Calculated properties

DFT (PBE) gives LiFeAs (P4/nmm) (spins alternating (110) planes) a calculated band gap E_g of 0.00 eV.
DFT (PBE) gives Rb2MnTe2 (No. 72) (-0.75% biaxial strain in the (001) plane) a max. atomic spin moment m_s of 4.683 Bohr magnetons, an energy relative to the unstrained structure of 0.494 meV atom⁻¹ and an avg. in-plane stress (+ = tension) of -0.271 GPa.
DFT (LDA) predicts that ordered In0.5Al0.5N (No. 156) has a calculated band gap E_g of 0.99 eV. When In0.5Al0.5N (alloy, wurtzite, P63mc) is measured, the optical gap is 2.56 eV (film, sputtered on sapphire, degenerate n-type 10^20-10^21 cm-3, Burstein-Moss shifted).
DFT (r2SCAN) gives SnSi2 (No. 191) (remark: doubtful: it relaxed to a cell whose proportions differ from the given one's by over 8%) an atomic volume of 20.2 Å^3/atom.
DFT (PBE) predicts that TiTaSiGe (Pmmm) (+1% biaxial strain in the (001) plane) has a largest Ti–ligand distance in the first coordination shell of 2.589 angstrom and a strain component in the direction normal to (001) of -0.927 %.
hybrid DFT (HSE06) gives a 2D sheet of MoS3 a calculated direct band gap of 1.407 eV.
PET-OMAD-S (machine-learned potential) gives wurtzite MgO (P63mc) (+1% biaxial strain in the (10-10) plane) an energy relative to the unstrained structure of 1.030 meV atom⁻¹ and an avg. in-plane stress (+ = tension) of 1.426 GPa.
DFT (r2SCAN) gives cubic perovskite BaTiO3 (-2.4% uniaxial strain along [110]) (remark: doubtful) a directionally averaged hole effective mass (harmonic mean) of 1.199 m_0.